crystal, symmetry, method, ε1 at 633 nm, "optical dielectric constant (imaginary part, 633 nm)"
Y2IrPd3Ge4, P4mm, r2SCAN, -6.4, 11